Mo(C6H6)2 on Mo(110) with 9.1 preadsorbed NH per nm², surface cell area 1.75 nm² by rev-vdW-DF2 (remark: the layer rearranges into a higher form than its reference, and a lower one may exist) => net QTAIM charge on the adsorbate -0.79 e, adsorption-induced work function change 0.04 eV, wavenumber of the stiffest harmonic adsorbate mode 3081 cm-1
HNMe2 adsorbed on Si0.5Ge0.5(100)-(2×1), with one H on each dimer atom, molecular adsorbate, areal density 0.82 nm⁻² by r2SCAN+rVV10 (remark: one random arrangement of the alloy) => net atoms-in-molecules (Bader) charge on the adsorbate 0.00 e, change in vacuum level on adsorption -0.30 eV
NH2NH adsorbed on a (0001) ruthenium surface already carrying 1.9 ethylcyclopentadienyl ligands per square nanometer, surface cell area 1.59 nm² by rev-vdW-DF2 => net QTAIM charge on the adsorbate -0.32 e, adsorption-induced work function change -0.30 eV, wavenumber of the stiffest harmonic adsorbate mode 3345 cm-1
adsorbed CHNH2 on silicon-terminated MoSi2(10-11) (hexagonal polymorph) by rev-vdW-DF2 => net QTAIM charge on the adsorbate -1.10 e, adsorbate-induced work function change, one adsorbate per 1.07 nm² -0.78 eV, wavenumber of the stiffest harmonic adsorbate mode 3355 cm-1
cyclo-CCCH(O)CHCHCH adsorption structure on Rh(211) by rev-vdW-DF2 => net QTAIM charge on the adsorbate -0.89 e, adsorbate-induced work function change, one adsorbate per 1.07 nm² -0.61 eV, wavenumber of the stiffest harmonic adsorbate mode 3058 cm-1
cyclo-CH(O)CHCH2CH2CHCH adsorption structure on Ir(211) by rev-vdW-DF2 => net QTAIM charge on the adsorbate -0.49 e, adsorbate-induced work function change, one adsorbate per 1.09 nm² -0.69 eV, wavenumber of the stiffest harmonic adsorbate mode 3032 cm-1
Cu(111) with adsorbed CH3C(O)NC by rev-vdW-DF2 => net QTAIM charge on the adsorbate -0.64 e, adsorbate-induced work function change, one adsorbate per 0.9 nm² -0.67 eV, wavenumber of the stiffest harmonic adsorbate mode 3066 cm-1
ZnEt2 adsorbed on AlN(0001), with NH2 on three in four of the top Al atoms and NH3 on the rest, molecular adsorbate, areal density 1.00 nm⁻² by r2SCAN+rVV10 (remark: the slab has an unscreened polarization field) => net atoms-in-molecules (Bader) charge on the adsorbate -0.03 e, change in vacuum level on adsorption 0.30 eV
adsorbed Ti(HI)(NH) on N/Ti-terminated TiN(100) by rev-vdW-DF2 => net QTAIM charge on the adsorbate -0.06 e, adsorbate-induced work function change, one adsorbate per 1.07 nm² 0.34 eV, wavenumber of the stiffest harmonic adsorbate mode 3425 cm-1
GaMe3 adsorbed on fluorinated monoclinic HfO2(-111), with 18.3 F per nm², molecular adsorbate, areal density 0.76 nm⁻² by r2SCAN+rVV10 (remark: the surface is metastable, as it has a lower form) => net atoms-in-molecules (Bader) charge on the adsorbate 0.03 e, change in vacuum level on adsorption 0.06 eV
2-dimethylaminoethanol adsorbed on α-cristobalite SiO2(101) with 4.9 single silanols per nm², molecular adsorbate, areal density 0.61 nm⁻² by r2SCAN+rVV10 => net atoms-in-molecules (Bader) charge on the adsorbate 0.13 e, change in vacuum level on adsorption -0.73 eV
SiHBr2/HfSi(210) (Si termination, lattice parameters b < c < a) by rev-vdW-DF2 (remark: some starts fell apart, so it may be short-lived) => net QTAIM charge on the adsorbate -0.75 e, adsorbate-induced work function change, one adsorbate per 1.07 nm² 0.24 eV, wavenumber of the stiffest harmonic adsorbate mode 2050 cm-1
EtSH adsorbed on amorphous Si2N2O with 1.7 NH2, 3.4 OH and 3.4 NH per nm², coverage 0.85 per nm², intact by r2SCAN+rVV10 (remark: one small patch, and a learned potential made the glass; the surface is metastable, as it has a lower form) => net atoms-in-molecules (Bader) charge on the adsorbate 0.01 e, change in vacuum level on adsorption -0.06 eV
B(NMe2)3 adsorbed on hydroxylated α-Al2O3(0001), with 15.3 bridging OH per nm², coverage 0.73 per nm², intact by r2SCAN+rVV10 => net atoms-in-molecules (Bader) charge on the adsorbate 0.01 e, change in vacuum level on adsorption -0.04 eV
CH3CH(CH3)NCH adsorbed on Si-terminated CoSi2(111) by rev-vdW-DF2 => net QTAIM charge on the adsorbate -0.66 e, adsorbate-induced work function change, one adsorbate per 1.12 nm² -0.90 eV, wavenumber of the stiffest harmonic adsorbate mode 3027 cm-1
CH adsorbed on Al-terminated Al3Ta(110) by rev-vdW-DF2 => net QTAIM charge on the adsorbate -1.83 e, adsorbate-induced work function change, one adsorbate per 1.4 nm² 0.06 eV, wavenumber of the stiffest harmonic adsorbate mode 3049 cm-1